Computed values

cubic strontium titanate (No. 221), interstitial Ar atom (Ar(i)) by r2SCAN (remark: the guest may have taken a host atom's site) → d_min(Ar–Ti), q = 0 2.40 Å